Computed values

Compound, Symmetry, Theory, Plasma frequency [eV], Rms Fermi velocity [×10⁵ m/s], Lowest plasma frequency [eV], Highest plasma frequency [eV], Spin polarisation of current [%]
Am6MoO12, "R-3, no. 148", r²SCAN, 0.19, 0.75, 0.18, 0.20, 100